A nearest-neighbor Ge_Si–N_O pair in alpha-quartz SiO2 (charge +1, spin 1, about C1 symmetry, nucleus: O with 1 Si at 1.63 Å and 1 Ge at 1.71 Å, 2.7 Å from the atom with the most spin) was studied in PBEsol on HSE06 geometries, where its isotropic ¹⁷O hyperfine coupling a equals -7.66 MHz, its axial ¹⁷O hyperfine coupling b (A∥ = a + 2b) equals -4.10 MHz, its quadrupole coupling eQVzz/h of ¹⁷O equals -6.22 MHz and its net spin on the atom (in its Voronoi cell) equals 0.053 electrons.
WO2Br2/W(110) was studied in rev-vdW-DF2 (remark: a bond is so stretched that an adsorbate may be little more than its pieces), where its shortest bond from adsorbate W to surface W equals 2.64 Å, its shortest bond from adsorbate Br to surface W equals 2.67 Å, its shortest bond from adsorbate O to surface W equals 1.99 Å, its W-Br bond length within the adsorbate equals 2.57 Å and its W-O bond length within the adsorbate equals 1.86 Å.
Within r2SCAN+rVV10, the band of the symmetric Si-C stretch of CH3 bonded to Si (one mode per cell) at the reacting site after the step SiMe3Cl → SiMe3* + Cl* on bare Si(100), with buckled dimers (p(2×2)) (1.2 nm² cell) (remark: the product may have lower forms) is found to have a mean length of the stretching bonds of 1.872 Å, a Cartesian force constant between the bond's two atoms (along the bond) of 14.1 eV/Å² and a share of the named motion in the band of 80 %.
oxygen vacancy near the a-Al2O3/a-InGaZn4O7 interface (5.2 Å deep in a-Al2O3, measured from interface 1) was studied in TASK (remark: one site in one model; shallow levels aren't counted; a nearby site is lower; a lower state of another sort isn't counted; includes a wider rearrangement of the stack; a lower structure may be missing), where its stable charge across the gap of amorphous InGaZn4O7 equals 2 e.